Computed values

r²SCAN run on Cu2 Ga1 In1 Se2 Te2 (P1) finished: formation energy = -0.45 eV atom⁻¹
HSE06 run on Al3 Bi2 Ga1 N2 (Cmm2) finished: formation energy = -0.23 eV atom⁻¹